Computed values

crystal; space group; system; theory; remark; result
orthorhombic SrPtNiGa₂; Cmme, #67; Au_Ni center, on 1 of 6 sublattice sites; N12; -; average DOS within approximately ±0.4 eV of the Fermi level 0.517 states/eV per atom
tetragonal BaPdSn₃; I4mm, #107; neutral Pd_Sn center (8-fold site), simulation box of 25 atoms; DFT-r2SCAN; -; average DOS within approximately ±0.4 eV of the Fermi level 0.389 states/eV per atom
monoclinic Y₃Fe₇Si₂; C2/m, #12; -; DFT-r2SCAN; -; "average DOS within approximately ±0.4 eV of the Fermi level 0.548 states/eV per atom; spin polarization near the Fermi level -26.11 %; max. atomic spin moment ms 2.719 μ_B"
tetragonal HfNiSi₂; P4/nmm, #129; Zn_Ni center, on 1 of 8 sublattice sites; HISS; -; average DOS within approximately ±0.4 eV of the Fermi level 0.385 states/eV per atom
Sr2PtPd3; R-3m; Ga substituting for Pt, 1 in 4; DFT-r2SCAN; -; average DOS within approximately ±0.4 eV of the Fermi level 0.421 states/eV per atom
Ti3Nb2Ru6Al; Pmm2; Sc substituting for Ti (next to 8 Ru), 1 in 6; DFT-PBEsol; doubtful: the average over energy may be far from the value at the Fermi level itself, and can even change the other way; average DOS within approximately ±0.4 eV of the Fermi level 0.377 states/eV per atom
triclinic LaAg₉Zn₃; P1̄, #2; Pb_Ag center (10-fold site), on 1 of 18 sublattice sites; N12; -; average DOS within approximately ±0.4 eV of the Fermi level 0.413 states/eV per atom
orthorhombic Ta₄W₃Ir; Pmmm, #47; Hf_Ta center (next to 8 W), doped with 4.17% hafnium; DFT-PBEsol; -; average DOS within approximately ±0.4 eV of the Fermi level 0.531 states/eV per atom
monoclinic Sn₂Ge₃; C2/m, #12; P_Ge center (site 2 of 3), on 1 of 18 sublattice sites; DFT-PBEsol; -; average DOS within approximately ±0.4 eV of the Fermi level 0.189 states/eV per atom
Mo3Pd2N; P4132; -; DFT-HSE06; -; average DOS within approximately ±0.4 eV of the Fermi level 0.373 states/eV per atom
La2Ir4Ge3Si; C222; Al substituting for Ge (4-fold site), 1 in 9; DFT-PBEsol; -; average DOS within approximately ±0.4 eV of the Fermi level 0.547 states/eV per atom
CaScTiPt2; I-4m2; Ta substituting for Sc, 1 in 5; DFT-HSE06; -; average DOS within approximately ±0.4 eV of the Fermi level 0.544 states/eV per atom
tetragonal Sr₂PtNSb; P4/mmm, #123; Pb_Sb center, on 1 of 6 sublattice sites; DFT-HSE06; -; average DOS within approximately ±0.4 eV of the Fermi level 0.222 states/eV per atom
Ru2Co3Ni; Pm; -; DFT-PBEsol; -; "average DOS within approximately ±0.4 eV of the Fermi level 1.274 states/eV per atom; spin polarization near the Fermi level -10.52 %; max. atomic spin moment ms 1.674 μ_B"
cubic PdW₃₁; Fm3̄m, #225; -; DFT-r2SCAN; -; average DOS within approximately ±0.4 eV of the Fermi level 0.478 states/eV per atom
monoclinic CoPd₃Si₄; Pm, #6; Bi_Si center (site 4 of 4), on 1 of 16 sublattice sites; DFT-HSE06; -; average DOS within approximately ±0.4 eV of the Fermi level 0.214 states/eV per atom
Y-124 (Y124); -; Co_Cu center (site 1 of 2), doped with 12.5% cobalt; DFT-PBEsol; -; "average DOS within approximately ±0.4 eV of the Fermi level 0.319 states/eV per atom; spin polarization near the Fermi level -29.01 %; net spin magnetization integrated over the cell 2.495 μ_B; max. atomic spin moment ms 1.671 μ_B"
Ti2GaC; R-3m; neutral Ti-on-Ga antisite, 28-atom cell; r²SCAN+SOC; -; average DOS within approximately ±0.4 eV of the Fermi level 0.535 states/eV per atom
hexagonal Ru₇Co; P6̄m2, #187; -; DFT-PBEsol; -; "average DOS within approximately ±0.4 eV of the Fermi level 0.899 states/eV per atom; spin polarization near the Fermi level -2.09 %; max. atomic spin moment ms 1.190 μ_B"
trigonal Ta₈Nb₄Si₄C₁₅P; P3m1, #156; -; HISS; -; average DOS within approximately ±0.4 eV of the Fermi level 0.274 states/eV per atom
rhombohedral Sc₃Ge₂; R3̄, #148; Ti_Sc center (13-fold site), on 1 of 18 sublattice sites; HISS; -; average DOS within approximately ±0.4 eV of the Fermi level 0.438 states/eV per atom
hexagonal Mn₃SnGe₂; P6/mmm, #191; In_Ge center, on 1 of 12 sublattice sites; AM05; -; "average DOS within approximately ±0.4 eV of the Fermi level 0.640 states/eV per atom; spin polarization near the Fermi level -14.11 %; net spin magnetization integrated over the cell 35.94 μ_B; max. atomic spin moment ms 2.195 μ_B"
Pt6NbAl8; P-31m; far pair; r²SCAN+SOC; -; average DOS within approximately ±0.4 eV of the Fermi level 0.291 states/eV per atom
rhombohedral Y₈SbAs₃Te₄; R3̄m, #166; neutral v_Te center (site 1 of 2), simulation box of 32 atoms; LDA (VWN); -; average DOS within approximately ±0.4 eV of the Fermi level 0.423 states/eV per atom